With r2SCAN meta-GGA, we obtain for PtAu3Zn8 (space group Fmmm) an unscreened Drude plasma frequency ħω_p of 7.47 eV, a minimum unscreened plasma energy over polarizations of 6.33 eV, a lowest volume plasmon energy E_p of 11.51 eV, a negative of the ratio of the real to the imaginary part of the permittivity at 633 nm of 1.5, a solar absorptance at zero transmittance of 20 % and a T_lum (film thickness 10 nm) of 29 %.
Calculations on Tl2AgCuS2 (space group Ibam) with HSE06 hybrid DFT yield a theoretical direct band gap of 1.14 eV, a theoretical band gap with SOC of 0.82 eV and a theoretical SOC-corrected minimum direct gap of 1.03 eV.